Simulation summary

Q: What does PBEsol give for Sc$_{4}$PtAg$_{3}$ (P4/mmm)?
A: The DOS within ~0.2 eV of E$_{F}$ is 0.813 states/eV per atom, the Hill shear modulus is 34.40 GPa, the polycrystalline Young's modulus (Hill) is 92.90 GPa, the second-order elastic constant C$_{11}$ is 133.8 GPa, the second-order elastic constant C$_{12}$ is 91.87 GPa and the second-order elastic constant C$_{13}$ is 88.75 GPa.

Q: What does r2SCAN+SOC give for Pd$_{2}$CoIn (P4/mmm)?
A: The DOS within ~0.2 eV of E$_{F}$ is 0.413 states/eV per atom, the largest single-site spin moment (m$_{max}$) is 1.969 Bohr magnetons and the maximum on-site orbital magnetic moment (absolute value) is 0.086 Bohr magnetons.

Q: What does r2SCAN give for AgCuZn$_{4}$ (C2/m) ((100)-plane biaxial strain: -3%)?
A: The DOS within ~0.2 eV of E$_{F}$ is 0.196 states/eV per atom and the mean biaxial stress (tension positive) is -3.269 GPa.

Q: What does revTPSS give for rutile vanadium dioxide (uniaxially strained by -0.75% along [110])?
A: The DOS within ~0.2 eV of E$_{F}$ is 0.471 states/eV per atom, the DOS spin polarization near E$_{F}$ is 99.80 % and the largest single-site spin moment (m$_{max}$) is 1.049 Bohr magnetons.

Task: estimate the PBEsol result for ZrNiGe4 (P4/mmm) (-1% biaxial strain in the (001) plane).
Answer: DOS within ~0.2 eV of E$_{F}$ 0.421 states/eV per atom, ΔE vs. the undeformed cell 1.711 meV/atom and mean biaxial stress (tension positive) -1.445 GPa

Task: estimate the r2SCAN result for V$_{2}$CoGa (Immm) (shear strain of +3.38% between the [001] and [010] directions).
Answer: DOS within ~0.2 eV of E$_{F}$ 0.914 states/eV per atom, Fermi velocity averaged over the Fermi surface 2.549 10⁵ m/s, ΔE vs. the undeformed cell 4.176 meV/atom and σ$_{shear}$ 3.200 GPa

Task: estimate the r2SCAN result for Hg2PoTe (P4/mmm) (+3% uniaxial strain along [110], other dimensions held).
Answer: DOS within ~0.2 eV of E$_{F}$ 0.617 states/eV per atom, Fermi velocity averaged over the Fermi surface 7.187 10⁵ m/s and axial stress under uniaxial loading (tensile positive) 2.071 GPa

Task: estimate the HSE06 result for CoCu$_{5}$Al$_{4}$ (P3m1) (remark: doubtful: the run may have ended in a false, metastable or unconverged electronic or spin state).
Answer: DOS within ~0.2 eV of E$_{F}$ 0.283 states/eV per atom, DOS spin polarization near E$_{F}$ -14.51 % and largest single-site spin moment (m$_{max}$) 2.237 Bohr magnetons

Task: estimate the AM05 result for ZrPd$_{5}$Ga (P4/mmm).
Answer: DOS within ~0.2 eV of E$_{F}$ 0.178 states/eV per atom

Task: estimate the HSE06 result for SrPtCuZn (R3m).
Answer: DOS within ~0.2 eV of E$_{F}$ 0.310 states/eV per atom, Fermi velocity averaged over the Fermi surface 7.401 10⁵ m/s, Hill shear modulus 25.69 GPa, polycrystalline Young's modulus (Hill) 67.41 GPa, second-order elastic constant C$_{11}$ 132.4 GPa and second-order elastic constant C$_{12}$ 64.02 GPa

Q: What does optB88-vdW give for HfPd (P4/nmm) ((110) plane strained biaxially by +3%, remaining dimensions unchanged)?
A: The DOS within ~0.2 eV of E$_{F}$ is 0.935 states/eV per atom and the Fermi velocity averaged over the Fermi surface is 2.244 10⁵ m/s.

Task: estimate the PBEsol result for Gd$_{2}$Pd$_{6}$In (P-3m1) (uniaxially strained by -0.75% along [0001]) (remark: doubtful).
Answer: DOS within ~0.2 eV of E$_{F}$ 0.387 states/eV per atom

Q: What does OFR2 give for IrPt2Cu3 (Pmmm) (on the lattice of CoPt2Cu3)?
A: The DOS within ~0.2 eV of E$_{F}$ is 0.700 states/eV per atom.

Q: What does PBEsol give for Ti$_{5}$TaSb$_{2}$ (P-4m2) (remark: doubtful: the average over energy may be far from the value at the Fermi level itself, and can even change the other way)?
A: The DOS within ~0.2 eV of E$_{F}$ is 1.547 states/eV per atom.

Task: estimate the sX-LDA result for IrIn$_{2}$ (Fm-3m).
Answer: DOS within ~0.2 eV of E$_{F}$ 0.398 states/eV per atom and Fermi velocity averaged over the Fermi surface 10.57 10⁵ m/s

Q: What does r2SCAN+rVV10 give for Cd$_{4}$HgSeTe$_{4}$ (I4mm) (at the lattice parameters of Pb$_{4}$HgSeTe$_{4}$) (remark: doubtful: a control may not isolate what it is meant to, or may not be quite as described)?
A: The DOS within ~0.2 eV of E$_{F}$ is 0.522 states/eV per atom.

Task: estimate the rSCAN result for Sc2BiSe (R3m).
Answer: DOS within ~0.2 eV of E$_{F}$ 0.609 states/eV per atom and Fermi velocity averaged over the Fermi surface 3.204 10⁵ m/s

Q: What does PBEsol+SOC give for CoNi$_{2}$In (P4/mmm)?
A: The DOS within ~0.2 eV of E$_{F}$ is 1.222 states/eV per atom, the largest single-site spin moment (m$_{max}$) is 1.622 Bohr magnetons and the maximum on-site orbital magnetic moment (absolute value) is 0.104 Bohr magnetons.

Task: estimate the r2SCAN result for PtPd$_{6}$Cu (P4/mmm) (at the lattice parameters of PtPd$_{6}$Au).
Answer: DOS within ~0.2 eV of E$_{F}$ 1.729 states/eV per atom

Task: estimate the LDA result for CsTlTaCl$_{6}$ (P3m1).
Answer: DOS within ~0.2 eV of E$_{F}$ 1.039 states/eV per atom

Q: What does LDA give for Cu$_{8}$SnGe (P422)?
A: The DOS within ~0.2 eV of E$_{F}$ is 0.277 states/eV per atom.

Task: estimate the r2SCAN result for WNi$_{7}$ (P-6m2).
Answer: DOS within ~0.2 eV of E$_{F}$ 0.910 states/eV per atom

Task: estimate the PBEsol result for Ba$_{3}$Cu$_{2}$P$_{4}$ (C2/m) (remark: doubtful).
Answer: DOS within ~0.2 eV of E$_{F}$ 0.389 states/eV per atom

Q: What does r2SCAN+rVV10 give for W$_{2}$TiS$_{2}$Se$_{4}$ (P3m1)?
A: The DOS within ~0.2 eV of E$_{F}$ is 0.277 states/eV per atom.

Task: estimate the HISS result for NbZrW2C4 (P2/m).
Answer: DOS within ~0.2 eV of E$_{F}$ 0.260 states/eV per atom

Task: estimate the HSE06 result for Co3PtNi2 (P2/m).
Answer: DOS within ~0.2 eV of E$_{F}$ 0.290 states/eV per atom, DOS spin polarization near E$_{F}$ -28.28 % and largest single-site spin moment (m$_{max}$) 2.235 Bohr magnetons

Q: What does PBEsol give for CrMnPt$_{6}$ (P4/mmm) ((110) plane strained biaxially by +2%, remaining dimensions unchanged)?
A: The DOS within ~0.2 eV of E$_{F}$ is 1.200 states/eV per atom, the DOS spin polarization near E$_{F}$ is 48.66 %, the largest single-site spin moment (m$_{max}$) is 3.784 Bohr magnetons and the mean biaxial stress (tension positive) is 10.51 GPa.

Q: What does HSE06 give for VTaSiC$_{3}$ (P3m1) (uniaxially strained by -0.5% along [1-100])?
A: The DOS within ~0.2 eV of E$_{F}$ is 0.318 states/eV per atom.

Task: estimate the r2SCAN result for V3WCN2 (#44) ((010) biaxial strain, ε = -2.4%).
Answer: DOS within ~0.2 eV of E$_{F}$ 0.529 states/eV per atom and mean biaxial stress (tension positive) -21.24 GPa

Task: estimate the r2SCAN result for RhCoAl (Fmmm).
Answer: DOS within ~0.2 eV of E$_{F}$ 0.647 states/eV per atom, DOS spin polarization near E$_{F}$ -34.00 % and largest single-site spin moment (m$_{max}$) 1.973 Bohr magnetons

Task: estimate the SCAN+rVV10 result for Ta$_{3}$Zr$_{2}$Fe$_{2}$ (C2/m) ((001)-plane biaxial strain: -2.4%).
Answer: DOS within ~0.2 eV of E$_{F}$ 0.741 states/eV per atom

Q: What does r2SCAN+rVV10 give for Sn$_{3}$Te$_{4}$ (R-3m) ((0001)-plane biaxial strain: -0.75%)?
A: The DOS within ~0.2 eV of E$_{F}$ is 0.194 states/eV per atom, the ΔE vs. the undeformed cell is 1.023 meV/atom and the mean biaxial stress (tension positive) is -0.661 GPa.